Zn at the Cu(111)/TaN(0001) coincidence interface with N-terminated WC-type TaN, most stable site, one solute atom per 0.66 nm², matched at 4:3 surface cells, rotated by 30°, TaN strained by -0.6% and -0.6%
functional: r2SCAN meta-GGA
remark: an idealized interface, with no sites tried inside the TaN
distance from the Zn solute to the nearest N atom: 2.15 Å
distance from the Zn solute to the nearest Cu atom: 2.50 Å
Bader charge of the zinc solute: 0.63 e
local magnetic moment of the Zn solute from Hirshfeld analysis: 0.00 μ_B
V_Voronoi of the Zn solute: 11.0 Å^3